Calculated properties

| Formula | Space group | Method | Result |
|---|---|---|---|
| cubic Ir1 Nb6 Ni1 | #200 | DFT-r2SCAN | ⟨q_Bader⟩(Nb) 0.57 e; ⟨q_Bader⟩(Ni) -1.18 e; ⟨q_Bader⟩(Ir) -2.26 e |
| Y5Rh2Au | I4/mcm | DFT-r2SCAN | net magnetization 0.021 T; spin polarization at EF -4 % |
| monoclinic Au3 Ca1 Sn2 | #12 | DFT-r2SCAN | 5d-projected electron count per Au site in the occupied bands 9.7; band center ε_5d − EF of occupied Au states -4.90 eV; 5s-projected electron count per Sn site in the occupied bands 1.6; band center ε_5s − EF of occupied Sn states -7.65 eV; 5p-projected electron count per Sn site in the occupied bands 3.1; band center ε_5p − EF of occupied Sn states -3.42 eV |
| tetragonal cobalt tantalate (CoTa2O6) | #136 | r²SCAN+U | density-of-states mass of conduction electrons 4.8 m_e; conduction band effective density of states Nc at 300 K 2.6e+20 cm^-3; energy of the next same-spin conduction band above the lowest conduction band 0.00 eV; mh* 5.7 m_e; density-of-states mass md* for holes 6.8 m_e; effective density of states in the valence band at 300 K 4.5e+20 cm^-3 |